Simulation summary

compound  system  method  remark  Zn 1s binding energy shift in the initial-state approximation, relative to the Zn mean in the pristine film [eV]  Zn 1s binding energy shift in the initial-state approximation, relative to the same atom without the defect [eV]
amorphous ternary oxide containing gallium and zinc in a mole ratio of 1 to 2  Zn atom (bonded to 4 O; 3.91 Å from the defect) at interstitial H (charge +1; as a hydroxyl; nearest metals Ga at 2.3 Å, Zn at 2.4 Å, Ga at 2.4 Å, Ga at 2.6 Å and Zn at 2.7 Å)  r2SCAN  not checked against measurements; a learned potential made the glass; without the cell's charged background, about 0.2 eV higher per unit of positive charge; with the core hole its sign may differ  0.54  0.38